With r²SCAN+rVV10, we obtain for the band of the O-H stretch of OH bonded to In (one mode per cell) at the reacting site after the step In-O-H* + HfCl4 → In-O-HfCl3* + HCl (earlier: InMe3 binds at O-H and loses Me as CH4, then H2O replaces the grafted group's Me with OH, releasing CH4 (twice)) on hydroxylated α-cristobalite SiO₂(101) (single silanols, 4.9 OH/nm²) (1.6 nm² cell) (remark: the product may have lower forms) a mean length of the stretching bonds of 0.961 Å and a Cartesian force constant between the bond's two atoms (along the bond) of 50.4 eV/Å².